At the RPBE//rev-vdW-DF2 level, the elementary step SiHN(CH3)2* → N(CH3)2* + SiH* on Si-terminated IrSi(011) (b < a < c setting) shows a reaction barrier measured from the adsorbed reactant of 0.58 eV.
According to RPBE//rev-vdW-DF2, H2 adsorbed on Al-terminated θ-CuAl2(001) precovered with 15.7 Al per nm² (periodic surface cell of 1.46 square nanometres) (remark: the same calculation in rev-vdW-DF2 missed its lab check on clean surfaces; a stray imaginary mode, so a lower structure may lie near) has a binding energy to the surface (negative if bound) of 0.01 eV and an adsorption energy penalty vs. the clean surface (positive = weaker binding) of 0.00 eV.
At the rev-vdW-DF2//r²SCAN+rVV10 level, the reaction [C2H5S]* + Hf(NMe2)4 → NMe2* + [C2H5S]Hf(NMe2)3 (Hf(NMe2)4 = tetrakis(dimethylamido)hafnium) at a full inhibitor layer of ethanethiol (bound by EtSH → C2H5S* + ½ H2; 6.1 per nm²) on bare W(110) (1.48 nm² cell) (remark: not checked against measurements; from a constrained structure, not a true saddle) shows a saddle-point energy relative to the isolated reactants of 4.85 eV and an activation barrier relative to the adsorbed state of 5.28 eV.
At the r²SCAN-D4//ωB97X-D3(BJ) level, the gas-phase dissociation GaMe(OMe)2 → Ga(OMe)2 + CH3 (remark: not checked against measurements) shows a 0 K bond dissociation energy of 2.95 eV.
At the DFT (PBEsol) level, Cu self-diffusion along a Σ5 (210)[001] symmetric tilt GB in face-centered cubic Cu (remark: the same calculation in r2SCAN missed its lab check) shows a Q = E_f + E_m along [001] (E_f = 0 if no defect must form) of 0.75 eV, a Q = E_f + E_m along [1-20] (E_f = 0 if no defect must form) of 0.77 eV and an activation energy in the easiest direction minus the bulk value of -1.32 eV.
According to r²SCAN + Boltzmann transport with a constant relaxation time, Rb2LaNb2O7 [No. 63] (r2SCAN-relaxed structure, c < b < a) (remark: this method missed its lab check on Hall coefficients for a constant mean free path; the mean Hall coefficient's sign depends on the scattering that is assumed; may not be converged; so anisotropic that a polycrystal's value can lie far from the mean; numerically unsure, as it hardly conducts in one direction) has an ordinary Hall coefficient for B ∥ a and ω_cτ ≪ 1 at 295 K (R_H < 0 for electrons) of -11.3 ×10⁻¹⁰ m³/C, a normal Hall coefficient at 295 K (low field along b, negative for n-type conduction) of 13.9 ×10⁻¹⁰ m³/C, an ordinary weak-field Hall coefficient at 295 K with the field along the c axis (negative for electron-like carriers) of 8.00 ×10⁻¹⁰ m³/C and a direction-averaged ordinary low-field Hall coefficient R_H at 295 K (negative for electrons) of 3.52 ×10⁻¹⁰ m³/C.
According to r²SCAN-D4//ωB97X-D3(BJ), gaseous Rh(PMe3) (name: (trimethylphosphine)rhodium) (remark: not checked against measurements; more diffuse functions might bind the anion more; the ion is at best metastable) has an electron affinity (adiabatic) of 0.47 eV and a vertical detachment energy (VDE) of the anion of 0.54 eV.
At the LAK on r²SCAN geometries level, Sn-doped InP (F-43m, 6.25% of In sites substituted, 1.2×10²¹ cm⁻³) (neutral dopant repeated periodically, cell clamped at the dopant-free r2SCAN+rVV10 lattice, SO coupling ignored) (remark: not checked against measurements; its carriers are neither clearly free nor bound) shows a net magnetisation per impurity atom of 0.77 Bohr magnetons, a Sn magnetic moment of 0.13 Bohr magnetons and a magnetic moment on the atoms neighboring Sn of 0.25 Bohr magnetons.
According to r²SCAN+rVV10//rev-vdW-DF2, the reaction Al(CH3CH(CH3)O)Cl* → Al(CH3CH(CH3)O)* + Cl* on Al-terminated γ-TiAl(110) (remark: the same calculation in rev-vdW-DF2 missed its lab check; the slab's lower magnetic state isn't used) has a reaction barrier measured from the adsorbed reactant of 0.94 eV.
According to r²SCAN+rVV10, Al(111)-supported Mo2 cluster (most favorable adsorption geometry found, cluster unreacted with the surface) (remark: this method missed its lab check; rests on an intact structure that is metastable against reacting with the surface) has an average adatom–adatom binding energy per atom of the cluster, isolated-adatom reference (positive = attractive) of 0.87 eV, an E_(N−1) + E_1 − E_N (adsorbed clusters and isolated adatom) of 1.74 eV, a formation energy per atom with respect to bulk metal of 2.53 eV and an average binding energy per atom of the supported cluster, free-atom reference (positive = bound) of 3.46 eV.
According to ωB97M-V//ωB97X-D3(BJ), the gas-phase dissociation NsBu2⁻ → CH3CH2CH(CH3)N⁻ + CH3CHCH2CH3 (parent molecule: di-sec-butylaminyl radical) (remark: not checked against measurements) has a ΔE of dissociation at 0 K of 3.66 eV.
According to HSE06 on r²SCAN geometries, a Ga atom (bonded to 4 O; 3.04 Å from the defect) at interstitial H (charge -1; as H on metal; nearest metals Ga at 1.8 Å, In at 2.0 Å, In at 2.7 Å, In at 3.0 Å and Ga at 3.0 Å) in amorphous In-Ga-Zn oxide (In:Ga:Zn = 2:2:1) (remark: such values missed their lab check; a learned potential made the glass; usually not the lowest form at this charge; the sign means little, as η is near 1) has a ⁷¹Ga C_Q of -14.4 MHz.
At the RPBE//rev-vdW-DF2 level, the (110) surface of CuAl [C2/m] (outer planes as cut: Cu/Cu/Cu/Al at depths of 0.0/0.4/0.8/1.0 Å, axes: 12.1 × 4.1 × 6.9 Å) (remark: not checked against measurements) shows a workfunction of 4.2 eV.
At the detailed balance with unit sticking on r²SCAN+rVV10//rev-vdW-DF2 level, the CH3CHO/Ru(10-15) adsorption system (remark: the same calculation in rev-vdW-DF2 missed its lab check on binding energies) shows a log10 of the thermal desorption rate constant k_des in s⁻¹ at 200 °C of -4.0, a log10 of the thermal desorption rate constant k_des in s⁻¹ at 300 °C of -0.2 and a log10 of the thermal desorption rate constant k_des in s⁻¹ at 400 °C of 2.4.
According to PBE0-D3(BJ)//ωB97X-D3(BJ), the gas-phase dissociative ionization e⁻ + InHMeCl → InMeCl⁺ + H + 2 e⁻ (remark: not checked against measurements) has a minimum energy thermochemically required for the reaction at 0 K of 9.70 eV.
According to r²SCAN+rVV10, dicarbonyl(cyclopentadienyl)(ethyl)ruthenium adsorbed on Cu2O(100) with 5.6 bridging OH per nm² (a model of copper's native oxide) (1.43 nm² cell) (remark: not checked against measurements) has a molecular adsorption energy, E(surface + molecule) − E(surface) − E(molecule) of -0.84 eV.
At the PBE0-D3(BJ)//ωB97X-D3(BJ) level, the gas-phase dissociative ionization e⁻ + B(NMe2) → B + NMe2⁺ + 2 e⁻ (remark: not checked against measurements; a ground state's spin is unsure; the ion is taken intact, though it has a lower isomer) shows a minimum energy thermochemically required for the reaction at 0 K of 13.79 eV.
According to r²SCAN+rVV10 on rev-vdW-DF2 geometries, an ordered monolayer of the thiol C12H10S (R-SH → RS* + H*, R = biphenyl-4-yl, H* on a surface anion) on bare monoclinic HfO2(001) substrate (molecules packed at 3.79 per nm², 2 to a cell) (remark: not checked against measurements) has a ΔE_rxn per molecule (vs uncoated surface + gas, negative if favourable) of -2.35 eV.
At the DFT (PBEsol) level, the exchange of a host Ti atom with a neighboring Ti vacancy in Al2Ti [No. 65] (3.99 Å hop, jump vector (0, 0, 1) in fractional coordinates, a < b) (remark: not checked against measurements) shows an activation barrier for the jump of 5.49 eV.
According to HSE06 hybrid DFT, a missing Zn atom in zinc oxide (charge +1, spin 3/2, about C3v symmetry, nucleus: Zn with 4 O at 1.96 to 1.98 Å, 4.84 Å from the atom with the most spin, mean of 6 alike) (remark: the isotropic part lacks core polarization) has an isotropic part of the zinc-67 hyperfine coupling of -0.53 MHz and an axial component (A∥ − A_iso)/2 of the ⁶⁷Zn hyperfine tensor of 0.09 MHz.
At the HSE06-D3(BJ)//r²SCAN+rVV10 level, the reaction MoCl5 → MoCl5* (in which the surface's Si-N bond parts) on amorphous Si3N4 with 4.3 NH2 and 4.3 NH per nm² (1.16 nm² cell) (remark: r2SCAN+rVV10 missed its lab check on barriers; its edge-sharing tetrahedra may be unusually reactive; one patch of a glass that a learned potential made; the slab has a lower form) shows a saddle-point energy relative to the isolated reactants of -1.20 eV.
According to r²SCAN-D4//ωB97X-D3(BJ), the dissociation of an isolated BOBr molecule into BBr and O⁻ upon capture of a free electron (remark: not checked against measurements) has a minimum energy thermochemically required for the reaction at 0 K of 6.98 eV.
According to r2SCAN meta-GGA, a Ga atom (bonded to 5 O; 3.54 Å from the defect) at interstitial H (charge -1; as H on metal; nearest metals Zn at 1.6 Å, Zn at 1.7 Å, Zn at 2.4 Å, Zn at 2.8 Å and Ga at 3.5 Å) in a-GaZnO (Ga:Zn = 2:1) (remark: not checked against measurements; a learned potential made the glass; usually not the lowest form at this charge; includes a lasting rearrangement of the glass; without the cell's charged background, about 0.2 eV higher per unit of positive charge; with the core hole its sign may differ) has a Ga 1s binding energy shift without final-state effects, relative to the Ga average in the defect-free film of -0.54 eV and an initial-state chemical shift of the Ga 1s XPS binding energy from the same atom's defect-free value of -0.11 eV.
At the ωB97M-V//ωB97X-D3(BJ) level, the gas-phase dissociation SnH3Ph⁻ → SnH3⁻ + Ph (remark: not checked against measurements; the ion is at best metastable) shows a ΔE of dissociation at 0 K of 1.14 eV.